Relaxed structures from a DFT study of these cases:
- bis(acetylacetonato)dioxomolybdenum adsorbed on amorphous Al2O3 with 7.2 OH per nm²
- the reaction O-H* + MoO2(acac)2 → O-MoO(OH)(acac)2* (MoO2(acac)2 = bis(acetylacetonato)dioxomolybdenum) on amorphous Al2O3 with 7.2 OH per nm²
- the reaction O-H* + MoO2(acac)2 → O-MoO2(acac)* + Hacac (MoO2(acac)2 = bis(acetylacetonato)dioxomolybdenum) on amorphous Al2O3 with 7.2 OH per nm²
- the reaction MoO2(acac)2 → MoO2(acac)* + acac* (MoO2(acac)2 = bis(acetylacetonato)dioxomolybdenum) on amorphous Al2O3 with 7.2 OH per nm²

They can include metastable forms and reference structures, such as a clean host or a free molecule. Learned potentials proposed many of the starting structures, and made any amorphous part.

A slab (Al72C10H42MoO128), relaxed in r2SCAN+rVV10 with the first 104 atoms held:
253
Lattice="14.9465 0 0 -0.4733 14.8365 0 0 0 35" pbc="T T F"
H 10.179 3.767 6
H 2.469 11.185 6
H 1.038 0.044 6.198
H 8.275 7.462 6.198
H 3.041 3.541 6.731
H 10.277 10.959 6.731
O 0.355 0.411 6.761
O 10.582 3.503 6.828
O 7.592 7.829 6.761
O 2.872 10.921 6.828
H 12.92 3.476 7.071
H 5.21 10.894 7.071
O 3.419 3.941 7.52
O 10.655 11.36 7.52
H 5.532 0.909 7.611
H 12.769 8.327 7.611
O 12.959 4.206 7.703
H 6.51 6.627 7.696
O 5.249 11.624 7.703
H 13.746 14.045 7.696
O 0.908 3.279 7.923
O 9.609 5.759 7.856
O 8.144 10.697 7.923
O 1.899 13.177 7.856
O 2.869 1.349 8.008
O 5.553 1.782 8.013
O 10.106 8.767 8.008
O 12.79 9.2 8.013
O 9.796 0.95 8.106
Al 0.861 1.464 8.097
Al 9.611 2.621 8.104
O 7.967 3.343 8.13
Al 11.228 4.802 8.081
O 2.086 8.368 8.106
Al 8.097 8.882 8.097
Al 1.901 10.039 8.104
O 0.257 10.761 8.13
Al 3.518 12.22 8.081
O 6.422 5.827 8.281
O 13.659 13.245 8.281
Al 8.092 5.105 8.485
Al 0.382 12.523 8.485
Al 4.02 2.601 8.626
O 11.853 6.381 8.639
Al 11.257 10.019 8.626
O 4.143 13.8 8.639
O 14.058 1.818 8.656
O 6.348 9.236 8.656
Al 2.06 4.405 8.78
Al 10.14 7.227 8.85
Al 9.296 11.824 8.78
Al 2.43 14.646 8.85
Al 14.329 3.702 8.858
Al 6.62 11.12 8.858
O 3.364 5.818 9.201
O 10.6 13.236 9.201
Al 6.812 2.434 9.336
O 10.482 3.667 9.326
Al 14.048 9.853 9.336
O 2.772 11.086 9.326
Al 10.332 0.011 9.432
O 1.192 0.202 9.424
Al 2.622 7.429 9.432
O 8.428 7.62 9.424
O 5.396 3.583 9.509
O 0.506 5.039 9.528
Al 5.085 5.312 9.5
O 12.633 11.001 9.509
O 7.743 12.458 9.528
Al 12.322 12.73 9.5
O 2.82 3.28 9.972
O 10.057 10.698 9.972
Al 12.64 7.015 10.114
Al 4.93 14.433 10.114
O 6.635 0.832 10.174
Al 13.199 1.684 10.16
O 8.344 5.219 10.245
O 13.872 8.251 10.174
Al 5.489 9.102 10.16
O 0.634 12.638 10.245
O 11.574 0.961 10.329
O 3.864 8.38 10.329
O 13.266 3.426 10.36
O 5.556 10.844 10.36
O 3.74 0.205 10.503
O 10.977 7.623 10.503
O 8.234 2.634 10.619
O 0.524 10.052 10.619
Al 7.493 6.852 10.739
O 1.411 7.275 10.674
Al -0.216 14.27 10.739
O 8.648 14.694 10.674
Al 9.451 3.925 10.782
Al 1.741 11.344 10.782
O 5.783 6.028 10.955
O 13.02 13.446 10.955
O 13.334 5.786 11.122
O 5.624 13.205 11.122
Al 0.322 5.853 11.183
Al 7.559 13.271 11.183
O 14.385 0.993 11.252
O 6.675 8.411 11.252
Al 7.978 1.094 11.604
Al 0.268 8.512 11.604
Al 2.661 3.554 11.642
Al 9.903 10.972 11.644
Al 12.508 4.329 11.7
Al 4.803 11.744 11.699
O 10.707 4.469 11.95
O 2.997 11.886 11.949
Al 2.937 0.41 12.086
Al 11.049 0.921 12.086
Al 10.177 7.828 12.085
Al 3.34 8.339 12.083
O 1.126 4.377 12.194
O 8.619 6.936 12.211
O 8.363 11.793 12.19
O 0.903 14.357 12.221
O 4.001 4.34 12.502
O 11.243 11.758 12.511
O 9.551 1.703 12.572
O 2.819 2.098 12.575
O 0.147 6.922 12.62
O 1.839 9.12 12.567
O 10.078 9.514 12.564
O 7.377 14.341 12.618
O 12.362 2.05 12.664
Al 5.189 5.75 12.692
O 4.648 9.471 12.655
Al 12.417 13.175 12.687
O 6.628 1.695 12.764
O 13.874 9.121 12.766
Al 13.956 1.248 12.895
Al 6.237 8.66 12.896
O 3.731 6.927 13.072
O 10.966 14.341 13.066
O 11.382 7.183 13.174
O 3.656 14.602 13.188
O 6.638 4.768 13.332
O 13.877 12.196 13.339
O 12.698 4.542 13.513
O 6.238 7.071 13.539
O 4.991 11.958 13.509
O 13.461 14.496 13.533
Al 7.829 6.3 13.718
Al 0.097 13.714 13.72
Al 5.421 0.781 13.778
Al 6.648 3.107 13.834
Al 10.834 4.891 13.81
Al 12.661 8.206 13.769
Al 13.881 10.533 13.832
Al 3.14 12.297 13.801
Al 0.686 3.842 13.874
Al 7.918 11.256 13.872
O 14.486 2.515 13.96
Al 3.673 3.433 14.046
O 6.766 9.931 13.959
Al 10.9 10.846 14.055
Al 9.491 2.055 14.321
O 9.106 5.162 14.323
Al 0.353 6.877 14.323
Al 1.775 9.481 14.307
O 1.408 12.595 14.33
Al 7.577 14.296 14.322
O 5.058 2.446 14.503
Al 12.55 2.802 14.455
O 10.794 3.198 14.537
O 12.3 9.869 14.504
Al 4.847 10.22 14.461
O 3.087 10.601 14.529
H 8.695 4.26 14.642
H 0.997 11.696 14.662
O 8.075 2.916 14.801
O 2.057 3.116 14.787
O 0.114 5.204 14.807
O 0.365 10.348 14.805
O 9.284 10.515 14.758
O 7.345 12.621 14.8
O 9.498 0.324 14.871
O 3.96 5.081 14.91
Al 3.517 6.988 14.948
O 13.633 7.218 14.902
O 8.588 7.47 14.93
O 1.795 7.762 14.883
O 11.15 12.503 14.927
Al 10.747 14.408 14.942
O 5.913 14.634 14.916
O 1.292 0.029 14.975
Al 13.166 5.442 15.088
Al 5.465 12.852 15.098
O 12.295 1.118 15.178
O 4.615 8.527 15.182
O 11.392 5.786 15.348
O 3.684 13.169 15.35
Al 1.533 1.642 15.663
Al 8.737 9.073 15.676
O 13.112 3.801 15.941
H 4.019 5.021 15.88
Al 9.89 6.573 15.904
O 5.401 11.215 15.941
H 11.235 12.412 15.892
Al 2.158 13.927 15.851
H 5.116 8.377 15.995
H 12.347 1.104 16.145
O 3.041 0.868 16.349
H 13.921 3.417 16.338
H 6.204 10.795 16.328
O 10.203 8.331 16.475
O 3.593 6.645 16.694
O 7.436 9.552 16.73
O 10.891 14.278 16.723
O 0.369 2.223 16.811
H 14.433 9.372 16.836
H 3.738 1.202 16.913
H 13.047 8.275 17.053
H 10.726 8.709 17.201
O 1.463 13.174 17.244
H 10.174 13.885 17.223
O 9.215 5.799 17.288
H 3.21 7.26 17.317
H 9.345 4.857 17.402
H 0.095 1.645 17.525
C 13.649 9.051 17.521
H 14.328 11.64 17.54
H 7.721 9.681 17.643
O 9.647 11.648 17.566
H 1.95 12.446 17.632
C 12.793 10.192 17.96
C 13.348 11.491 17.977
H 14.449 13.849 18.235
H 12.808 14.594 18.167
O 11.617 9.919 18.348
H 14.118 8.622 18.413
C 12.783 12.567 18.632
H 8.253 6.994 18.742
C 13.461 13.89 18.692
O 8.968 9.632 19.206
Mo 10.072 11.35 19.194
H 6.963 8.089 19.256
O 11.654 12.515 19.278
C 7.873 7.589 19.586
H 13.528 14.214 19.733
C 8.905 8.586 19.97
O 9.034 12.295 20.134
H 7.652 6.91 20.407
O 10.941 10.389 20.897
C 9.746 8.369 21.05
C 10.732 9.276 21.462
H 9.622 7.452 21.607
H 12.63 8.788 22.261
C 11.614 8.954 22.628
H 11.283 8.07 23.168
H 11.654 9.812 23.299

A slab (Al72C10H42MoO128), relaxed in r2SCAN+rVV10 with the first 104 atoms held:
253
Lattice="14.9465 0 0 -0.4733 14.8365 0 0 0 35" pbc="T T F"
H 10.179 3.767 6
H 2.469 11.185 6
H 1.038 0.044 6.198
H 8.275 7.462 6.198
H 3.041 3.541 6.731
H 10.277 10.959 6.731
O 0.355 0.411 6.761
O 10.582 3.503 6.828
O 7.592 7.829 6.761
O 2.872 10.921 6.828
H 12.92 3.476 7.071
H 5.21 10.894 7.071
O 3.419 3.941 7.52
O 10.655 11.36 7.52
H 5.532 0.909 7.611
H 12.769 8.327 7.611
O 12.959 4.206 7.703
H 6.51 6.627 7.696
O 5.249 11.624 7.703
H 13.746 14.045 7.696
O 0.908 3.279 7.923
O 9.609 5.759 7.856
O 8.144 10.697 7.923
O 1.899 13.177 7.856
O 2.869 1.349 8.008
O 5.553 1.782 8.013
O 10.106 8.767 8.008
O 12.79 9.2 8.013
O 9.796 0.95 8.106
Al 0.861 1.464 8.097
Al 9.611 2.621 8.104
O 7.967 3.343 8.13
Al 11.228 4.802 8.081
O 2.086 8.368 8.106
Al 8.097 8.882 8.097
Al 1.901 10.039 8.104
O 0.257 10.761 8.13
Al 3.518 12.22 8.081
O 6.422 5.827 8.281
O 13.659 13.245 8.281
Al 8.092 5.105 8.485
Al 0.382 12.523 8.485
Al 4.02 2.601 8.626
O 11.853 6.381 8.639
Al 11.257 10.019 8.626
O 4.143 13.8 8.639
O 14.058 1.818 8.656
O 6.348 9.236 8.656
Al 2.06 4.405 8.78
Al 10.14 7.227 8.85
Al 9.296 11.824 8.78
Al 2.43 14.646 8.85
Al 14.329 3.702 8.858
Al 6.62 11.12 8.858
O 3.364 5.818 9.201
O 10.6 13.236 9.201
Al 6.812 2.434 9.336
O 10.482 3.667 9.326
Al 14.048 9.853 9.336
O 2.772 11.086 9.326
Al 10.332 0.011 9.432
O 1.192 0.202 9.424
Al 2.622 7.429 9.432
O 8.428 7.62 9.424
O 5.396 3.583 9.509
O 0.506 5.039 9.528
Al 5.085 5.312 9.5
O 12.633 11.001 9.509
O 7.743 12.458 9.528
Al 12.322 12.73 9.5
O 2.82 3.28 9.972
O 10.057 10.698 9.972
Al 12.64 7.015 10.114
Al 4.93 14.433 10.114
O 6.635 0.832 10.174
Al 13.199 1.684 10.16
O 8.344 5.219 10.245
O 13.872 8.251 10.174
Al 5.489 9.102 10.16
O 0.634 12.638 10.245
O 11.574 0.961 10.329
O 3.864 8.38 10.329
O 13.266 3.426 10.36
O 5.556 10.844 10.36
O 3.74 0.205 10.503
O 10.977 7.623 10.503
O 8.234 2.634 10.619
O 0.524 10.052 10.619
Al 7.493 6.852 10.739
O 1.411 7.275 10.674
Al -0.216 14.27 10.739
O 8.648 14.694 10.674
Al 9.451 3.925 10.782
Al 1.741 11.344 10.782
O 5.783 6.028 10.955
O 13.02 13.446 10.955
O 13.334 5.786 11.122
O 5.624 13.205 11.122
Al 0.322 5.853 11.183
Al 7.559 13.271 11.183
O 14.385 0.993 11.252
O 6.675 8.411 11.252
Al 7.978 1.094 11.604
Al 0.268 8.512 11.604
Al 2.662 3.554 11.642
Al 9.903 10.971 11.644
Al 12.508 4.329 11.701
Al 4.803 11.744 11.699
O 10.707 4.469 11.95
O 2.997 11.886 11.949
Al 2.938 0.411 12.086
Al 11.049 0.922 12.086
Al 10.176 7.827 12.085
Al 3.34 8.339 12.083
O 1.127 4.377 12.194
O 8.618 6.936 12.21
O 8.363 11.792 12.191
O 0.904 14.357 12.221
O 4.001 4.34 12.502
O 11.242 11.758 12.513
O 9.552 1.704 12.572
O 2.819 2.098 12.575
O 0.148 6.922 12.62
O 1.838 9.12 12.567
O 10.078 9.513 12.562
O 7.377 14.341 12.617
O 12.362 2.051 12.663
Al 5.189 5.75 12.692
O 4.647 9.471 12.655
Al 12.417 13.175 12.687
O 6.629 1.696 12.765
O 13.872 9.12 12.765
Al 13.955 1.248 12.895
Al 6.237 8.661 12.896
O 3.73 6.927 13.071
O 10.966 14.342 13.066
O 11.38 7.181 13.174
O 3.657 14.603 13.187
O 6.639 4.769 13.332
O 13.877 12.196 13.339
O 12.699 4.543 13.513
O 6.237 7.072 13.539
O 4.991 11.958 13.509
O 13.461 14.496 13.533
Al 7.828 6.301 13.718
Al 0.097 13.715 13.719
Al 5.422 0.782 13.778
Al 6.649 3.108 13.834
Al 10.836 4.894 13.809
Al 12.659 8.205 13.77
Al 13.88 10.533 13.83
Al 3.14 12.296 13.801
Al 0.686 3.843 13.874
Al 7.918 11.256 13.873
O 14.486 2.516 13.96
Al 3.673 3.433 14.046
O 6.765 9.931 13.958
Al 10.9 10.848 14.058
Al 9.492 2.057 14.32
O 9.108 5.166 14.325
Al 0.353 6.877 14.323
Al 1.774 9.481 14.307
O 1.408 12.594 14.329
Al 7.577 14.296 14.321
O 5.058 2.447 14.503
Al 12.55 2.803 14.455
O 10.794 3.2 14.535
O 12.299 9.869 14.504
Al 4.847 10.22 14.461
O 3.087 10.601 14.529
H 8.696 4.262 14.643
H 0.997 11.697 14.661
O 8.077 2.92 14.8
O 2.057 3.117 14.788
O 0.114 5.205 14.807
O 0.363 10.346 14.803
O 9.284 10.513 14.757
O 7.346 12.622 14.799
O 9.498 0.325 14.871
O 3.96 5.081 14.909
Al 3.517 6.988 14.947
O 13.633 7.219 14.902
O 8.585 7.471 14.931
O 1.795 7.762 14.883
O 11.146 12.505 14.93
Al 10.746 14.409 14.943
O 5.913 14.634 14.916
O 1.294 0.029 14.974
Al 13.166 5.443 15.089
Al 5.464 12.852 15.098
O 12.294 1.118 15.177
O 4.614 8.527 15.182
O 11.392 5.786 15.349
O 3.684 13.17 15.349
Al 1.533 1.642 15.663
Al 8.737 9.073 15.678
O 13.112 3.801 15.941
H 4.018 5.021 15.88
Al 9.886 6.569 15.901
O 5.401 11.216 15.94
H 11.222 12.412 15.896
Al 2.158 13.928 15.851
H 5.113 8.377 15.997
H 12.344 1.105 16.145
O 3.042 0.869 16.35
H 13.922 3.417 16.338
H 6.204 10.794 16.329
O 10.2 8.327 16.477
O 3.592 6.644 16.693
O 7.434 9.554 16.731
O 10.889 14.281 16.724
O 0.369 2.222 16.811
H 14.4 9.373 16.792
H 3.733 1.201 16.921
H 13.053 8.249 17.106
H 10.726 8.703 17.203
O 1.462 13.175 17.244
H 10.166 13.9 17.227
O 9.211 5.791 17.284
H 3.204 7.256 17.317
H 9.343 4.85 17.396
H 0.092 1.643 17.522
C 13.656 9.054 17.521
H 14.326 11.641 17.537
H 7.719 9.686 17.644
O 9.661 11.635 17.561
H 1.946 12.443 17.627
C 12.796 10.189 17.965
C 13.348 11.492 17.977
H 14.448 13.849 18.231
H 12.806 14.594 18.162
H 14.181 8.667 18.401
O 11.623 9.914 18.358
C 12.784 12.567 18.632
H 8.264 6.982 18.73
C 13.46 13.891 18.688
H 6.975 8.08 19.242
O 8.963 9.635 19.209
Mo 10.074 11.351 19.194
O 11.656 12.515 19.282
C 7.885 7.579 19.573
H 13.527 14.218 19.728
C 8.918 8.576 19.954
O 9.031 12.306 20.118
H 7.665 6.901 20.395
O 10.928 10.393 20.902
C 9.778 8.345 21.017
C 10.747 9.262 21.444
H 9.673 7.415 21.556
H 12.669 8.977 22.288
C 11.627 8.946 22.612
H 11.409 7.973 23.045
H 11.508 9.723 23.369

A slab (Al72C10H42MoO128), relaxed in r2SCAN+rVV10 with the first 104 atoms held:
253
Lattice="14.9465 0 0 -0.4733 14.8365 0 0 0 35" pbc="T T F"
H 10.179 3.767 6
H 2.469 11.185 6
H 1.038 0.044 6.198
H 8.275 7.462 6.198
H 3.041 3.541 6.731
H 10.277 10.959 6.731
O 0.355 0.411 6.761
O 10.582 3.503 6.828
O 7.592 7.829 6.761
O 2.872 10.921 6.828
H 12.92 3.476 7.071
H 5.21 10.894 7.071
O 3.419 3.941 7.52
O 10.655 11.36 7.52
H 5.532 0.909 7.611
H 12.769 8.327 7.611
O 12.959 4.206 7.703
H 6.51 6.627 7.696
O 5.249 11.624 7.703
H 13.746 14.045 7.696
O 0.908 3.279 7.923
O 9.609 5.759 7.856
O 8.144 10.697 7.923
O 1.899 13.177 7.856
O 2.869 1.349 8.008
O 5.553 1.782 8.013
O 10.106 8.767 8.008
O 12.79 9.2 8.013
O 9.796 0.95 8.106
Al 0.861 1.464 8.097
Al 9.611 2.621 8.104
O 7.967 3.343 8.13
Al 11.228 4.802 8.081
O 2.086 8.368 8.106
Al 8.097 8.882 8.097
Al 1.901 10.039 8.104
O 0.257 10.761 8.13
Al 3.518 12.22 8.081
O 6.422 5.827 8.281
O 13.659 13.245 8.281
Al 8.092 5.105 8.485
Al 0.382 12.523 8.485
Al 4.02 2.601 8.626
O 11.853 6.381 8.639
Al 11.257 10.019 8.626
O 4.143 13.8 8.639
O 14.058 1.818 8.656
O 6.348 9.236 8.656
Al 2.06 4.405 8.78
Al 10.14 7.227 8.85
Al 9.296 11.824 8.78
Al 2.43 14.646 8.85
Al 14.329 3.702 8.858
Al 6.62 11.12 8.858
O 3.364 5.818 9.201
O 10.6 13.236 9.201
Al 6.812 2.434 9.336
O 10.482 3.667 9.326
Al 14.048 9.853 9.336
O 2.772 11.086 9.326
Al 10.332 0.011 9.432
O 1.192 0.202 9.424
Al 2.622 7.429 9.432
O 8.428 7.62 9.424
O 5.396 3.583 9.509
O 0.506 5.039 9.528
Al 5.085 5.312 9.5
O 12.633 11.001 9.509
O 7.743 12.458 9.528
Al 12.322 12.73 9.5
O 2.82 3.28 9.972
O 10.057 10.698 9.972
Al 12.64 7.015 10.114
Al 4.93 14.433 10.114
O 6.635 0.832 10.174
Al 13.199 1.684 10.16
O 8.344 5.219 10.245
O 13.872 8.251 10.174
Al 5.489 9.102 10.16
O 0.634 12.638 10.245
O 11.574 0.961 10.329
O 3.864 8.38 10.329
O 13.266 3.426 10.36
O 5.556 10.844 10.36
O 3.74 0.205 10.503
O 10.977 7.623 10.503
O 8.234 2.634 10.619
O 0.524 10.052 10.619
Al 7.493 6.852 10.739
O 1.411 7.275 10.674
Al -0.216 14.27 10.739
O 8.648 14.694 10.674
Al 9.451 3.925 10.782
Al 1.741 11.344 10.782
O 5.783 6.028 10.955
O 13.02 13.446 10.955
O 13.334 5.786 11.122
O 5.624 13.205 11.122
Al 0.322 5.853 11.183
Al 7.559 13.271 11.183
O 14.385 0.993 11.252
O 6.675 8.411 11.252
Al 7.978 1.094 11.604
Al 0.268 8.512 11.604
Al 2.661 3.549 11.641
Al 9.89 10.974 11.645
Al 12.51 4.331 11.698
Al 4.812 11.744 11.723
O 3.003 11.896 11.944
O 10.704 4.466 11.955
Al 2.931 0.399 12.085
Al 11.046 0.906 12.078
Al 10.174 7.828 12.086
Al 3.343 8.349 12.081
O 1.124 4.367 12.201
O 8.62 6.927 12.217
O 8.364 11.8 12.208
O 0.895 14.36 12.218
O 9.556 1.712 12.546
O 4.004 4.335 12.495
O 11.244 11.753 12.504
O 2.832 2.094 12.579
O 0.137 6.919 12.623
O 1.838 9.114 12.571
O 10.069 9.517 12.58
O 7.388 14.342 12.613
O 6.617 1.697 12.748
O 12.359 2.024 12.676
Al 5.178 5.754 12.679
O 4.657 9.467 12.651
Al 12.426 13.166 12.689
O 13.865 9.121 12.766
Al 13.961 1.236 12.896
Al 6.244 8.664 12.899
O 3.719 6.92 13.049
O 10.953 14.327 13.064
O 11.372 7.184 13.183
O 3.631 14.569 13.196
O 6.639 4.769 13.326
O 13.879 12.187 13.342
O 12.7 4.526 13.509
O 6.221 7.066 13.523
O 5.016 11.953 13.527
O 13.463 14.486 13.537
Al 7.804 6.286 13.709
Al 0.109 13.714 13.726
Al 5.405 0.765 13.761
Al 6.632 3.103 13.814
Al 10.839 4.862 13.807
Al 12.667 8.196 13.763
Al 13.891 10.526 13.849
Al 3.202 12.358 13.814
Al 0.682 3.831 13.883
Al 7.896 11.286 13.898
O 14.475 2.507 13.968
Al 3.663 3.42 14.032
O 6.799 9.917 13.963
Al 10.904 10.842 14.036
Al 9.479 2.055 14.281
Al 0.345 6.881 14.327
Al 1.79 9.495 14.312
O 1.428 12.613 14.338
Al 7.54 14.287 14.32
O 9.111 5.177 14.376
Al 4.846 10.257 14.435
O 5.053 2.446 14.493
Al 12.551 2.773 14.457
O 10.795 3.172 14.524
O 12.289 9.853 14.518
O 3.087 10.631 14.519
H 8.678 4.24 14.666
H 1.036 11.715 14.66
O 9.473 0.343 14.844
O 8.084 2.953 14.768
O 2.056 3.106 14.799
O 0.108 5.2 14.809
O 0.37 10.335 14.808
O 9.296 10.545 14.792
O 3.928 5.08 14.897
Al 3.508 6.992 14.915
O 13.621 7.212 14.916
O 8.523 7.457 14.938
O 1.792 7.754 14.882
O 11.194 12.501 14.921
O 7.364 12.632 14.869
Al 10.695 14.383 14.925
O 5.908 14.674 14.884
O 1.312 0.05 14.955
Al 13.166 5.427 15.086
O 4.579 8.529 15.141
O 12.278 1.072 15.201
O 11.391 5.745 15.346
Al 5.487 12.915 15.434
O 3.679 13.177 15.402
Al 8.774 9.056 15.636
Al 1.557 1.63 15.692
Al 9.843 6.497 15.818
O 13.107 3.778 15.944
H 3.937 5.039 15.869
H 11.186 12.433 15.891
Al 2.136 13.913 15.882
O 5.397 11.126 15.956
H 12.535 0.994 16.128
H 4.845 8.461 16.066
H 13.919 3.396 16.339
O 3.043 0.851 16.401
O 10.282 8.27 16.36
H 6.193 10.743 16.374
H 11.152 8.652 16.489
O 3.62 6.681 16.688
O 10.635 14.116 16.712
O 0.373 2.211 16.827
O 7.636 9.592 16.835
H 10.393 1.792 17.03
H 3.66 1.063 17.107
H 4.239 3.173 17.091
H 9.823 14.448 17.104
H 9.795 3.485 17.219
O 9.116 5.753 17.212
O 5.844 13.497 17.19
H 3.012 7.147 17.262
O 1.368 13.242 17.267
H 7.367 8.97 17.512
H 0.16 1.643 17.569
C 9.775 2.471 17.617
H 1.692 12.425 17.641
H 7.539 3.907 17.728
O 8.233 0.687 17.796
C 8.389 1.943 17.756
H 5.233 4.461 17.805
C 7.315 2.857 17.871
C 4.883 3.439 17.935
C 6.009 2.464 18.005
H 9.401 6.035 18.08
O 5.623 1.225 18.201
H 10.214 2.495 18.623
H 10.269 12.667 18.574
Mo 6.097 14.379 18.671
H 4.272 3.371 18.838
O 7.634 13.236 19.193
H 9.344 11.447 19.457
C 9.803 12.431 19.541
O 4.894 13.811 19.699
C 8.763 13.465 19.78
O 7.344 0.711 20.289
H 10.574 12.443 20.309
C 9.007 14.592 20.548
C 8.501 0.728 20.807
H 9.974 14.688 21.019
H 8.671 2.8 21.195
C 8.782 1.86 21.743
H 9.776 1.804 22.179
H 8.03 1.867 22.534

A slab (Al72H28O122), relaxed in r2SCAN+rVV10 with the first 104 atoms held:
222
Lattice="14.9465 0 0 -0.4733 14.8365 0 0 0 35" pbc="T T F"
H 10.179 3.767 6
H 2.469 11.185 6
H 1.038 0.044 6.198
H 8.275 7.462 6.198
H 3.041 3.541 6.731
H 10.277 10.959 6.731
O 0.355 0.411 6.761
O 10.582 3.503 6.828
O 7.592 7.829 6.761
O 2.872 10.921 6.828
H 12.92 3.476 7.071
H 5.21 10.894 7.071
O 3.419 3.941 7.52
O 10.655 11.36 7.52
H 5.532 0.909 7.611
H 12.769 8.327 7.611
O 12.959 4.206 7.703
H 6.51 6.627 7.696
O 5.249 11.624 7.703
H 13.746 14.045 7.696
O 0.908 3.279 7.923
O 9.609 5.759 7.856
O 8.144 10.697 7.923
O 1.899 13.177 7.856
O 2.869 1.349 8.008
O 5.553 1.782 8.013
O 10.106 8.767 8.008
O 12.79 9.2 8.013
O 9.796 0.95 8.106
Al 0.861 1.464 8.097
Al 9.611 2.621 8.104
O 7.967 3.343 8.13
Al 11.228 4.802 8.081
O 2.086 8.368 8.106
Al 8.097 8.882 8.097
Al 1.901 10.039 8.104
O 0.257 10.761 8.13
Al 3.518 12.22 8.081
O 6.422 5.827 8.281
O 13.659 13.245 8.281
Al 8.092 5.105 8.485
Al 0.382 12.523 8.485
Al 4.02 2.601 8.626
O 11.853 6.381 8.639
Al 11.257 10.019 8.626
O 4.143 13.8 8.639
O 14.058 1.818 8.656
O 6.348 9.236 8.656
Al 2.06 4.405 8.78
Al 10.14 7.227 8.85
Al 9.296 11.824 8.78
Al 2.43 14.646 8.85
Al 14.329 3.702 8.858
Al 6.62 11.12 8.858
O 3.364 5.818 9.201
O 10.6 13.236 9.201
Al 6.812 2.434 9.336
O 10.482 3.667 9.326
Al 14.048 9.853 9.336
O 2.772 11.086 9.326
Al 10.332 0.011 9.432
O 1.192 0.202 9.424
Al 2.622 7.429 9.432
O 8.428 7.62 9.424
O 5.396 3.583 9.509
O 0.506 5.039 9.528
Al 5.085 5.312 9.5
O 12.633 11.001 9.509
O 7.743 12.458 9.528
Al 12.322 12.73 9.5
O 2.82 3.28 9.972
O 10.057 10.698 9.972
Al 12.64 7.015 10.114
Al 4.93 14.433 10.114
O 6.635 0.832 10.174
Al 13.199 1.684 10.16
O 8.344 5.219 10.245
O 13.872 8.251 10.174
Al 5.489 9.102 10.16
O 0.634 12.638 10.245
O 11.574 0.961 10.329
O 3.864 8.38 10.329
O 13.266 3.426 10.36
O 5.556 10.844 10.36
O 3.74 0.205 10.503
O 10.977 7.623 10.503
O 8.234 2.634 10.619
O 0.524 10.052 10.619
Al 7.493 6.852 10.739
O 1.411 7.275 10.674
Al -0.216 14.27 10.739
O 8.648 14.694 10.674
Al 9.451 3.925 10.782
Al 1.741 11.344 10.782
O 5.783 6.028 10.955
O 13.02 13.446 10.955
O 13.334 5.786 11.122
O 5.624 13.205 11.122
Al 0.322 5.853 11.183
Al 7.559 13.271 11.183
O 14.385 0.993 11.252
O 6.675 8.411 11.252
Al 7.978 1.094 11.604
Al 0.268 8.512 11.604
Al 2.665 3.557 11.642
Al 9.901 10.976 11.641
Al 12.506 4.333 11.705
Al 4.803 11.744 11.702
O 10.703 4.451 11.956
O 2.996 11.88 11.956
Al 2.942 0.415 12.089
Al 11.054 0.914 12.079
Al 10.183 7.835 12.092
Al 3.343 8.337 12.084
O 1.129 4.374 12.193
O 8.621 6.953 12.201
O 8.364 11.797 12.193
O 0.913 14.352 12.21
O 4.013 4.334 12.503
O 11.244 11.761 12.499
O 9.55 1.699 12.566
O 2.824 2.104 12.58
O 0.149 6.917 12.621
O 1.843 9.119 12.569
O 10.067 9.528 12.581
O 7.381 14.338 12.62
O 12.36 2.033 12.669
Al 5.191 5.757 12.685
O 4.656 9.456 12.665
Al 12.425 13.165 12.689
O 6.674 1.688 12.807
O 13.885 9.112 12.777
Al 13.956 1.236 12.898
Al 6.254 8.649 12.902
O 3.724 6.916 13.063
O 10.952 14.336 13.069
O 11.391 7.204 13.178
O 3.68 14.623 13.176
O 6.655 4.767 13.301
O 13.892 12.187 13.316
O 12.697 4.522 13.514
O 6.238 7.054 13.524
O 4.99 11.951 13.512
O 13.468 14.482 13.532
Al 7.853 6.301 13.718
Al 0.114 13.705 13.708
Al 5.427 0.78 13.8
Al 6.609 3.131 13.797
Al 10.811 4.871 13.829
Al 12.666 8.207 13.795
Al 13.891 10.531 13.831
Al 3.128 12.269 13.814
Al 0.68 3.84 13.872
Al 7.925 11.25 13.873
O 14.49 2.503 13.962
Al 3.661 3.431 14.047
O 6.769 9.934 13.956
Al 10.91 10.84 14.039
Al 9.519 2.043 14.296
Al 0.341 6.873 14.326
Al 1.778 9.47 14.312
O 1.404 12.582 14.35
Al 7.576 14.282 14.322
O 9.146 5.24 14.362
O 5.066 2.457 14.497
Al 12.562 2.796 14.46
O 10.797 3.168 14.55
O 12.31 9.88 14.5
Al 4.857 10.204 14.46
O 3.095 10.586 14.539
H 0.977 11.661 14.662
O 8.093 2.989 14.796
O 2.052 3.119 14.791
H 8.5 3.947 14.81
O 0.109 5.199 14.806
O 0.379 10.361 14.798
O 9.298 10.548 14.79
O 7.345 12.614 14.803
O 1.334 0.047 14.915
O 9.48 0.346 14.885
O 3.964 5.074 14.91
Al 3.506 6.977 14.933
O 13.634 7.217 14.924
O 8.504 7.513 14.935
O 1.79 7.749 14.88
O 11.211 12.503 14.906
Al 10.744 14.39 14.938
O 5.923 14.633 14.93
Al 13.159 5.435 15.099
Al 5.454 12.846 15.097
O 12.304 1.093 15.176
O 4.607 8.508 15.175
O 3.681 13.172 15.337
O 11.406 5.744 15.358
Al 1.531 1.635 15.655
Al 8.792 9.068 15.683
Al 9.813 6.469 15.786
O 13.122 3.78 15.944
H 3.996 5.027 15.883
O 5.409 11.206 15.945
H 11.261 12.433 15.876
Al 2.152 13.93 15.856
H 12.621 0.987 16.082
H 4.946 8.383 16.07
H 13.925 3.393 16.349
O 10.298 8.27 16.309
H 6.219 10.826 16.349
O 3.041 0.878 16.358
O 3.588 6.662 16.689
O 10.801 14.087 16.693
O 0.343 2.175 16.799
O 7.619 9.666 16.821
H 10.901 8.508 17.013
H 3.572 1.143 17.109
O 9.124 5.866 17.25
H 3.027 7.153 17.287
O 1.464 13.297 17.294
H 10.259 14.598 17.292
H 1.576 12.381 17.54
H 0.176 1.64 17.577
H 9.411 5.025 17.602
H 7.42 9.128 17.589
